Calculated properties

1. Sc4SbTe4 in C2/m, +2% uniaxial strain along [001], other dimensions held: hybrid DFT (HSE06) near-Fermi-level density of states (DOS, window half-width ≈ 0.2 eV) 0.265 states/eV per atom, E_strain 2.574 meV atom⁻¹, uniaxial stress σ (positive in tension) 1.445 GPa